{"compound": "AgBiPCl", "system": "isolated sheet, ε_biax = -1% in plane", "method": "HSEsol", "calculated bandgap [eV]": 0.86}
{"compound": "trigonal Hf3V2S2Se8", "space_group": "P3m1", "system": "+0.8% axial strain in the [1-100] direction", "method": "PBE+D3(BJ)", "calculated bandgap [eV]": 0.00}
{"compound": "hexagonal La2CoNi7Zn2", "space_group": "P-6m2", "system": "+2% equibiaxial strain in (0001)", "method": "DFT-PBEsol", "calculated bandgap [eV]": 0.00}
{"compound": "monoclinic MnFe2CoNi2", "space_group": "P2/m", "method": "DFT-PBEsol", "calculated bandgap [eV]": 0.00}